Simulation summary

With r2SCAN+SOC, we obtain for CrF6Fe in R-3 (remark: not the ground state) a largest spin moment on one atom of 4.287 μB and a largest orbital moment on one atom, in size of 0.027 μB. Calculations on Pb5S4Te in P3m1 with MACE-MPA-0 (machine-learned potential) yield a volume of 36.3 Å³/atom. With PBEsol+DMFT, we obtain for CrIrRu5Ti in Amm2 (at 16 GPa) a largest lasting moment of a d shell in the paramagnet of 0.240 μB, a largest instantaneous moment of a d shell of 2.033 μB and a mass enhancement of the quasiparticles of 1.196. With r²SCAN, we obtain for NbTiZn6 in P4/mmm a density of states within about 0.2 eV of the Fermi level of 0.529 states/eV per atom.